formula & space group & case & method & result \\
\hline
Pb$_3$WO$_6$ & Fm-3m, no. 225 & P = 3 GPa & LDA & volume 14.9 Å³ per atom \\
Ni2AuIn2 & P3m1 & at 16 GPa & r²SCAN & calculated band gap 0.00 eV \\